Within CHGNet 0.3.0 (machine-learned potential), Sr2TiMoO6 (space group P4/mmm) is found to have a bulk modulus of 144 GPa.
Li3PbGaTe4 (space group P-43m) was studied in PET-OMAD-S (machine-learned potential), where its bulk modulus equals 31 GPa.